Compound	Symmetry	Functional	Formation energy [eV/atom]
Sc6PdSb2	P-62m	DFT-r2SCAN	-0.79